Calculated properties

Within r2SCAN, rock-salt LaTe in Fm-3m is found to have a shear modulus μ of 23 GPa and an elastic modulus of 62 GPa.
The (211) surface of antifluorite K2O in Fm-3m was studied in r2SCAN, where its surface energy σ equals 0.41 J/m^2.